Simulation summary

Si-terminated PtSi(011) slab (axes b < a < c) carrying adsorbed PtF5; r2SCAN+rVV10//rev-vdW-DF2 (remark: the same calculation in rev-vdW-DF2 missed its lab check on binding energies; some starts fell apart, so it may be short-lived); harmonic ΔG_ads at 200 °C, 10 Pa: -5.73 eV; harmonic ΔG_ads at 300 °C, 10 Pa: -5.46 eV; harmonic ΔG_ads at 400 °C, 10 Pa: -5.20 eV
c-C(CO)CHCHCHCH/Rh(211); r2SCAN+rVV10//rev-vdW-DF2 (remark: the same calculation in rev-vdW-DF2 missed its lab check on binding energies; the slab's lower magnetic state isn't used); harmonic ΔG_ads at 200 °C, 10 Pa: -2.82 eV; harmonic ΔG_ads at 300 °C, 10 Pa: -2.51 eV; harmonic ΔG_ads at 400 °C, 10 Pa: -2.20 eV
iPr-dad adsorbed on Si-terminated NiSi2(111), iPr-dad: 1,4-diisopropyl-1,4-diazabutadiene; rev-vdW-DF2 (remark: this method missed its lab check on binding energies); harmonic ΔG_ads at 200 °C, 10 Pa: -1.14 eV; harmonic ΔG_ads at 300 °C, 10 Pa: -0.84 eV; harmonic ΔG_ads at 400 °C, 10 Pa: -0.53 eV
SiH3Cl adsorbed on Si-terminated C54-TiSi2(111); optB88-vdW//rev-vdW-DF2 (remark: the same calculation in rev-vdW-DF2 missed its lab check on binding energies; a pose with a barely broken bond is lower; some starts fell apart, so it may be short-lived); harmonic ΔG_ads at 200 °C, 10 Pa: 0.71 eV; harmonic ΔG_ads at 300 °C, 10 Pa: 0.92 eV; harmonic ΔG_ads at 400 °C, 10 Pa: 1.12 eV
CO adsorbed on the (100) facet of RuAl with Al as the terminating layer; optB88-vdW//rev-vdW-DF2 (remark: the same calculation in rev-vdW-DF2 missed its lab check on binding energies); harmonic ΔG_ads at 200 °C, 10 Pa: 0.22 eV; harmonic ΔG_ads at 300 °C, 10 Pa: 0.44 eV; harmonic ΔG_ads at 400 °C, 10 Pa: 0.66 eV
Mo(110) with adsorbed CH3OH; r2SCAN+rVV10//rev-vdW-DF2 (remark: the same calculation in rev-vdW-DF2 missed its lab check on binding energies); harmonic ΔG_ads at 200 °C, 10 Pa: 0.21 eV; harmonic ΔG_ads at 300 °C, 10 Pa: 0.44 eV; harmonic ΔG_ads at 400 °C, 10 Pa: 0.67 eV
Pt(C5H7O2)2 adsorbed on the (111) facet of Pt, acac: acetylacetonate; optB88-vdW//rev-vdW-DF2 (remark: the same calculation in rev-vdW-DF2 missed its lab check on binding energies); harmonic ΔG_ads at 200 °C, 10 Pa: -1.00 eV; harmonic ΔG_ads at 300 °C, 10 Pa: -0.66 eV; harmonic ΔG_ads at 400 °C, 10 Pa: -0.33 eV
AlH2(iPr-amd) adsorbed on Co(0001), iPr-amd: N,N'-diisopropylacetamidinate; rev-vdW-DF2 (remark: this method missed its lab check on binding energies); harmonic ΔG_ads at 200 °C, 10 Pa: -0.60 eV; harmonic ΔG_ads at 300 °C, 10 Pa: -0.28 eV; harmonic ΔG_ads at 400 °C, 10 Pa: 0.03 eV
SiH3N(CH3)2 adsorbed on the (110) facet of Mo3Si with Si as the terminating layer; r2SCAN+rVV10//rev-vdW-DF2 (remark: the same calculation in rev-vdW-DF2 missed its lab check on binding energies); harmonic ΔG_ads at 200 °C, 10 Pa: -0.98 eV; harmonic ΔG_ads at 300 °C, 10 Pa: -0.68 eV; harmonic ΔG_ads at 400 °C, 10 Pa: -0.38 eV
Ru(0001) with adsorbed CH3Cl; r2SCAN+rVV10//rev-vdW-DF2 (remark: the same calculation in rev-vdW-DF2 missed its lab check on binding energies); harmonic ΔG_ads at 200 °C, 10 Pa: 0.30 eV; harmonic ΔG_ads at 300 °C, 10 Pa: 0.51 eV; harmonic ΔG_ads at 400 °C, 10 Pa: 0.72 eV
Ni(EtCp)2 adsorbed on Ni-terminated δ-Ni2Si(100) (axes b < a < c); rev-vdW-DF2 (remark: this method missed its lab check on binding energies); harmonic ΔG_ads at 200 °C, 10 Pa: -0.55 eV; harmonic ΔG_ads at 300 °C, 10 Pa: -0.24 eV; harmonic ΔG_ads at 400 °C, 10 Pa: 0.08 eV
HF on Ni/Si-terminated NiSi(111); RPBE//rev-vdW-DF2 (remark: the same calculation in rev-vdW-DF2 missed its lab check on binding energies); harmonic ΔG_ads at 200 °C, 10 Pa: 0.87 eV; harmonic ΔG_ads at 300 °C, 10 Pa: 1.06 eV; harmonic ΔG_ads at 400 °C, 10 Pa: 1.24 eV
TaI4 adsorbed on the (10-12) facet of TaSi2 with Si as the terminating layer; RPBE//rev-vdW-DF2 (remark: the same calculation in rev-vdW-DF2 missed its lab check on binding energies); harmonic ΔG_ads at 200 °C, 10 Pa: -0.49 eV; harmonic ΔG_ads at 300 °C, 10 Pa: -0.20 eV; harmonic ΔG_ads at 400 °C, 10 Pa: 0.09 eV
adsorbed I atom on Ti5Si3(0001) with mixed Si–Ti termination; RPBE//rev-vdW-DF2 (remark: the same calculation in rev-vdW-DF2 missed its lab check on binding energies; its magnetic state may differ from rev-vdW-DF2's; the program warned about an electronic state); harmonic ΔG_ads at 200 °C, 10 Pa: -2.39 eV; harmonic ΔG_ads at 300 °C, 10 Pa: -2.18 eV; harmonic ΔG_ads at 400 °C, 10 Pa: -1.97 eV
CO on (110)-oriented tetragonal MoSi2 with a mixed Mo/Si terminating layer; optB88-vdW//rev-vdW-DF2 (remark: the same calculation in rev-vdW-DF2 missed its lab check on binding energies); harmonic ΔG_ads at 200 °C, 10 Pa: -0.85 eV; harmonic ΔG_ads at 300 °C, 10 Pa: -0.62 eV; harmonic ΔG_ads at 400 °C, 10 Pa: -0.40 eV
AlCp adsorbed on Al-terminated γ-TiAl(110); r2SCAN+rVV10//rev-vdW-DF2 (remark: the same calculation in rev-vdW-DF2 missed its lab check on binding energies; the slab's lower magnetic state isn't used); harmonic ΔG_ads at 200 °C, 10 Pa: -1.23 eV; harmonic ΔG_ads at 300 °C, 10 Pa: -0.99 eV; harmonic ΔG_ads at 400 °C, 10 Pa: -0.75 eV
ScCp3 adsorbed on Sc/Si-terminated ScSi(010) (axes c < a < b); optB88-vdW//rev-vdW-DF2 (remark: the same calculation in rev-vdW-DF2 missed its lab check on binding energies); harmonic ΔG_ads at 200 °C, 10 Pa: -0.41 eV; harmonic ΔG_ads at 300 °C, 10 Pa: -0.13 eV; harmonic ΔG_ads at 400 °C, 10 Pa: 0.13 eV
CoCp2 adsorbed on Co/Si-terminated CoSi(100); rev-vdW-DF2 (remark: this method missed its lab check on binding energies); harmonic ΔG_ads at 200 °C, 10 Pa: 0.02 eV; harmonic ΔG_ads at 300 °C, 10 Pa: 0.30 eV; harmonic ΔG_ads at 400 °C, 10 Pa: 0.59 eV
Cu(111) with adsorbed ZnI2; optB88-vdW//rev-vdW-DF2 (remark: the same calculation in rev-vdW-DF2 missed its lab check on binding energies; an adsorbate has partly split; close to its periodic image, so may depend on the cell's size; some starts fell apart, so it may be short-lived); harmonic ΔG_ads at 200 °C, 10 Pa: -0.73 eV; harmonic ΔG_ads at 300 °C, 10 Pa: -0.50 eV; harmonic ΔG_ads at 400 °C, 10 Pa: -0.26 eV
SiI3CH3 adsorbed on Si-terminated tetragonal WSi2(112); r2SCAN+rVV10//rev-vdW-DF2 (remark: the same calculation in rev-vdW-DF2 missed its lab check on binding energies); harmonic ΔG_ads at 200 °C, 10 Pa: 0.55 eV; harmonic ΔG_ads at 300 °C, 10 Pa: 0.82 eV; harmonic ΔG_ads at 400 °C, 10 Pa: 1.09 eV
CH3NCCH2 on Si-terminated MnP-type RhSi(011), axes b < a < c; RPBE//rev-vdW-DF2 (remark: the same calculation in rev-vdW-DF2 missed its lab check on binding energies); harmonic ΔG_ads at 200 °C, 10 Pa: 0.23 eV; harmonic ΔG_ads at 300 °C, 10 Pa: 0.53 eV; harmonic ΔG_ads at 400 °C, 10 Pa: 0.82 eV
Al(C2H5)2(EtCp) adsorbed on Al/Co-terminated CoAl(110); rev-vdW-DF2 (remark: this method missed its lab check on binding energies); harmonic ΔG_ads at 200 °C, 10 Pa: -1.43 eV; harmonic ΔG_ads at 300 °C, 10 Pa: -1.08 eV; harmonic ΔG_ads at 400 °C, 10 Pa: -0.74 eV
IrO2 adsorbed on Ir(111); r2SCAN+rVV10//rev-vdW-DF2 (remark: the same calculation in rev-vdW-DF2 missed its lab check on binding energies); harmonic ΔG_ads at 200 °C, 10 Pa: -3.25 eV; harmonic ΔG_ads at 300 °C, 10 Pa: -2.97 eV; harmonic ΔG_ads at 400 °C, 10 Pa: -2.70 eV
adsorbed CO on Al-terminated θ-CuAl2(001); rev-vdW-DF2 (remark: this method missed its lab check on binding energies); harmonic ΔG_ads at 200 °C, 10 Pa: 0.41 eV; harmonic ΔG_ads at 300 °C, 10 Pa: 0.66 eV; harmonic ΔG_ads at 400 °C, 10 Pa: 0.91 eV
Al(CH3)2Cp adsorbed on Al/Ni-terminated NiAl(110); r2SCAN+rVV10//rev-vdW-DF2 (remark: the same calculation in rev-vdW-DF2 missed its lab check on binding energies); harmonic ΔG_ads at 200 °C, 10 Pa: -0.18 eV; harmonic ΔG_ads at 300 °C, 10 Pa: 0.13 eV; harmonic ΔG_ads at 400 °C, 10 Pa: 0.43 eV
AlF on Al/Ir-terminated IrAl(110); RPBE//rev-vdW-DF2 (remark: the same calculation in rev-vdW-DF2 missed its lab check on binding energies); harmonic ΔG_ads at 200 °C, 10 Pa: -1.71 eV; harmonic ΔG_ads at 300 °C, 10 Pa: -1.48 eV; harmonic ΔG_ads at 400 °C, 10 Pa: -1.24 eV
CH3 adsorbed on Si-terminated HfSi(210) (axes b < c < a); optB88-vdW//rev-vdW-DF2 (remark: the same calculation in rev-vdW-DF2 missed its lab check on binding energies); harmonic ΔG_ads at 200 °C, 10 Pa: -0.61 eV; harmonic ΔG_ads at 300 °C, 10 Pa: -0.36 eV; harmonic ΔG_ads at 400 °C, 10 Pa: -0.12 eV
atomic F adsorbed on Mo/N-terminated β-Mo2N(001); r2SCAN+rVV10//rev-vdW-DF2 (remark: the same calculation in rev-vdW-DF2 missed its lab check on binding energies); harmonic ΔG_ads at 200 °C, 10 Pa: -4.28 eV; harmonic ΔG_ads at 300 °C, 10 Pa: -4.08 eV; harmonic ΔG_ads at 400 °C, 10 Pa: -3.87 eV
W(110) with adsorbed BF3; r2SCAN+rVV10//rev-vdW-DF2 (remark: the same calculation in rev-vdW-DF2 missed its lab check on binding energies); harmonic ΔG_ads at 200 °C, 10 Pa: 0.25 eV; harmonic ΔG_ads at 300 °C, 10 Pa: 0.50 eV; harmonic ΔG_ads at 400 °C, 10 Pa: 0.73 eV
CH2CHCCH adsorbed on the (110) facet of Al3Ta with Al as the terminating layer; rev-vdW-DF2 (remark: this method missed its lab check on binding energies); harmonic ΔG_ads at 200 °C, 10 Pa: -0.69 eV; harmonic ΔG_ads at 300 °C, 10 Pa: -0.38 eV; harmonic ΔG_ads at 400 °C, 10 Pa: -0.08 eV
CH3C(O)CHCCH2 on Al/Sc-terminated Al3Sc(111); RPBE//rev-vdW-DF2 (remark: the same calculation in rev-vdW-DF2 missed its lab check on binding energies); harmonic ΔG_ads at 200 °C, 10 Pa: -0.28 eV; harmonic ΔG_ads at 300 °C, 10 Pa: 0.03 eV; harmonic ΔG_ads at 400 °C, 10 Pa: 0.34 eV